| Formula | Symmetry | System | Theory | Remark | Result |
|---|---|---|---|---|---|
| bare, unpassivated NiSi(010) (space group No. 62, Pnma setting, b shortest) | - | surface Ni atom (bonded to H and 5 Si, and to Si of the adsorbate; 0.2 Å above the adsorbate-free surface's top heavy atom) beside reacted SiH3Cl (split into SiH3 (on Ni and Si) and Cl (on Si)), at a coverage of 0.89/nm² | RPBE ΔSCF on r2SCAN+rVV10 geometries | its lab check passed, but had no case like this; the thin slab distorts; the surface is metastable, as it has a lower form; its calibration, in a metal, may not carry over; other products may be lower | Ni 2p3/2 BE (vs. EF, one-point calibration to experiment) 853.15 eV |
| reaction CO(OH)2(g) + e⁻ → C(OH)2(g) + O⁻(g) | - | parent molecule: carbonic acid | ωB97M-V//ωB97X-D3(BJ) | not checked against measurements | thermochemical reaction threshold ΔE(0 K) 5.20 eV |
| aqueous species Zn(C6H5N3)(H2O)5²⁺ | - | octahedral, singlet, ligand bound by 1 ring N, protonated at ring N; ligand, in any protonation state: benzotriazole | ωB97M-V/SMD//B3LYP-D4 with no outer waters | - | energy of the highest occupied molecular orbital -9.336 eV; LUMO level (possibly a diffuse orbital) 0.185 eV; ΔG_solv (implicit solvent) -810.6 kJ/mol; dipole moment about the center of mass 12.23 D |
| a C dangling bond (backed by three Si) with added OH near the interface of SiO2 on the polar faces of 4H-SiC | - | 1.0 Å into the 4H-SiC from interface 2, the C face, (000-1), of 4H-SiC against SiO2 | r2SCAN meta-GGA | one site in one model; shallow levels aren't counted; a lower structure may be missing | stable net charge throughout the forbidden gap of the 4H polytype of SiC 0.00 e |
| NH2(ads) on Ru(10-11) | - | - | rev-vdW-DF2 | - | shortest adsorbate-to-substrate N–Ru bond distance 2.08 Å; N–H bond distance in the adsorbate 1.02 Å |
| rutile TiO2 with 2 Y for Ti and 1 O vacancy in 8 formula units | - | lowest arrangement found, (101) film clamped to the lattice of RuO2, space group P1 | DFT (PBEsol) | not checked against measurements; the rutile cell is partly reconstructed | elastic strain energy relative to the stress-free state 101.9 meV per formula unit; average in-plane stress σ_avg (> 0 for tension) -4.0 GPa; in-plane film strain due to the basal lattice mismatch (positive if tensile) -5.93 %; in-plane epitaxial strain applied through c (positive for tension) -0.85 % |
| gas-phase dissociative electron attachment e⁻ + SnHEt2 → SnEt2 + H⁻ | - | - | B2GP-PLYP-D3(BJ)//ωB97X-D3(BJ) | not checked against measurements | thermochemical reaction threshold ΔE(0 K) 1.37 eV |
| polar orthorhombic (Pca21) Hf0.5Zr0.5O2 with Lu on 6.25% of the cation sites and Ta on 6.25% of the cation sites | - | stress-free, one quasi-random Hf14Zr14Lu2Ta2O64 cell | DFT-LDA | not checked against measurements | a-axis lattice parameter 5.197 Å; cell length b 4.998 Å; c-axis lattice constant 5.017 Å |
| cubic indium(III) phosphide | F-43m, #216 | P vacancy defect, spin-polarized, total moment 0 μB at charge state +1 and 1 μB at charge state 0 | DD-r2SCAN | one charge is never the lowest (negative U); from an extrapolated curve; such barriers missed their lab check, and real ones can be far lower | Eb,p (classical, CC diagram, q = 0 before capture) 1.43 eV |
| a 4-atom Sn cluster on bare θ-TaN(0001), ending in Ta | - | lowest form found, unreacted with the surface | RPBE | the same calculation in r2SCAN+rVV10 missed its lab check; a larger cell may hold a lower, longer shape | per-atom dissociation energy of the supported cluster into isolated adatoms 0.13 eV; energy required to detach a single atom from the cluster onto the bare surface as an isolated adatom 0.03 eV; mean adsorption energy per atom relative to free atoms (positive = exothermic) 4.10 eV; dissociation energy into adsorbed 2-atom and 2-atom clusters -0.05 eV |
| aqueous cleavage of the Si-H bond of Si(OH)-H on an edge of a ten-atom cage cut from silicon and capped with H, as on a (100) face (a cluster model of silicon) by F⁻ | - | plus 3 explicit H2O, etchant conc. 1 M, proceeding associatively | ωB97M-V/C-PCM//B3LYP-D4 | this method missed its lab check; the change with temperature is unreliable | per-bond log10 TST rate (rate in s⁻¹) for 1 M etchant at T = 80 °C -0.8 |
| Ir(111), with a quarter layer of O in fcc hollows (2×2) | - | W atom (bonded to 5 Cl, and to O of the surface) of intact adsorbed WCl5, coverage 0.98 per nm² | RPBE ΔSCF on r2SCAN+rVV10 geometries | its lab check passed, but had no case like this; its calibration, in a metal, may not carry over; a bond of the surface opens; less sure for a transition metal in a compound | W 4f7/2 BE (vs. EF, one-point calibration to experiment) 33.09 eV |
| gas-phase dissociation Ta(iPr)F4 → Ta(iPr)F3 + F | - | - | r2SCAN-D4//ωB97X-D3(BJ) | not checked against measurements | D_0 6.14 eV |
| splitting of chemisorbed CH3CH2CH3 into adsorbed CH3CH2CH2 and a hydrogen adatom on Al-terminated Al3Ti(110) | - | - | r2SCAN+rVV10//rev-vdW-DF2 | the same calculation in rev-vdW-DF2 missed its lab check | activation energy from the adsorbed reactant 1.68 eV; Ea,app (from the gas-phase reactant) 1.42 eV |
| rutile stannic oxide | - | substitutional Sc impurity at the Sn site, N_defect = 1e20 cm^-3, charge state -1, free-carrier scattering omitted | r2SCAN + T-matrix and Boltzmann transport | this method missed its lab check on dopants that give free carriers; the defect's scattering is probably a little low | average inverse phonon lifetime due to defects at 1.5 THz 0.35 ns⁻¹; average inverse phonon lifetime due to defects at 2 THz 1.1 ns⁻¹; average inverse phonon lifetime due to defects at 3 THz 5.9 ns⁻¹; average inverse phonon lifetime due to defects at 4 THz 25 ns⁻¹; average inverse phonon lifetime due to defects at 6 THz 43 ns⁻¹; average inverse phonon lifetime due to defects at 8 THz 44 ns⁻¹ |
| the reaction ZrCpCl* → ZrCl* + (Cp)* on Si-terminated ZrSi2(021) (axes c < a < b) | - | - | rev-vdW-DF2 | DFT didn't follow the whole path | r(Zr···C) of the scissile bond in the transition structure 2.59 Å; magnitude of the imaginary vibrational wavenumber at the saddle point, slab kept rigid 57 cm⁻¹; transition-state net Bader charge of the adsorbate 0.48 e; ZPE correction to Ea,fwd -0.09 eV |
| the reaction SiF2I2* → SiF2I* + I* on Si-terminated NiSi2(111) | - | - | RPBE//rev-vdW-DF2 | - | Ea,app (from the gas-phase reactant) 0.72 eV |
| BN monolayer on a polar single-layer CuInP2Se6 substrate | - | √7×√7 on 1×1 cells, rotated by 19°, the polar layer strained to fit, as the polar layer's dipole switches from away from BN to toward it | HSE06-D3(BJ) on r2SCAN+rVV10 geometries | not checked against measurements | Δ[φ(vacuum above) − φ(vacuum below)] 0.766 V |
| amorphous In-Ga-Zn-O (In:Ga:Zn = 5:1:6) | - | O atom (of a hydroxyl; neighbours Zn at 2.01 Å (which has 4 O), In at 2.17 Å (5 O), Zn at 2.32 Å (5 O); H at 0.990 Å; 0.99 Å from the defect) at interstitial H (charge +1; as a hydroxyl; nearest metals Zn at 2.4 Å, Zn at 2.4 Å, In at 2.5 Å, Zn at 2.8 Å and In at 2.9 Å) | LAK ΔSCF on r2SCAN geometries | a learned potential made the glass; without the cell's charged background, about 0.2 eV higher per unit of positive charge | ΔBE(O 1s) relative to the O mean in the defect-free film 1.32 eV |
| an antiparallel bilayer of GaS in AbbA CbbC stacking | - | sites lettered from the bottom, anions in capitals | DFT-LDA | not checked against measurements | energy relative to AbbA BaaB stacking 3.20 meV per unit cell; perpendicular distance between facing atomic planes of neighbouring layers 2.993 Å; interlayer shear mode frequency in the rigid-layer approximation 16.9 cm⁻¹; rigid-layer LBM frequency 27.9 cm⁻¹ |
| O solute at the 52.2° asymmetric (3 -4 0)/(2 -11 10) boundary, Σ75, in FCC Rh | - | energetically lowest configuration sampled, 3.69 solute atoms per square nanometre | r2SCAN + Landauer transport | this method missed its lab check on pure metals' clean boundaries; the solute changed the boundary's structure; a lower structure may exist | excess specific resistance relative to the clean boundary 0.079 fΩ m²; area-normalized resistance 0.493 fΩ m²; average electron reflection coefficient, incident from the (3 -4 0) grain 53.7 %; average electron reflection coefficient, incident from the (2 -11 10) grain 53.2 %; Landauer conductance per unit cross-sectional area 1.084 ×10¹⁵ S/m² |
| diamond (carbon) | - | H in an interstitial position, charge 0, spin 1/2, about D3d symmetry, nucleus: C with 4 C at 1.48 to 1.55 Å, 1.48 Å from the atom with the most spin, mean of 6 alike | DD-PBE0 on HSE06 geometries | - | isotropic HFCC for ¹³C -14.8 MHz; dipolar part of the ¹³C hyperfine interaction, (A∥ − A_iso)/2 0.70 MHz; net spin within the atom's Voronoi cell -0.004 electrons |
| aqueous cleavage of the Si-N bond of Si(OH)3-N(SiH3)2 (a cluster model of silicon nitride) by NH2OH (by its O) | - | plus 3 explicit H2O, etchant conc. 1 M, proceeding associatively | r2SCAN-D4/SMD//B3LYP-D4 | this method missed its lab check; in ωB97M-V/SMD it lies below a neighboring minimum, so is no barrier from that side | Gibbs free energy of TS3 (Si-N bond cleavage) relative to the separated reactants at 25 °C 53.7 kJ/mol |
| wurtzite ZnO with Li on 16.7% of the cation sites and B on 16.7% of the cation sites | - | stress-free, one quasi-random Zn32Li8B8O48 cell, single domain | HSE06 hybrid DFT | not checked against measurements | elastic stiffness C11 158 GPa; elastic stiffness C12 74 GPa; elastic stiffness C13 67 GPa; elastic stiffness C33 146 GPa; elastic stiffness C44 40 GPa |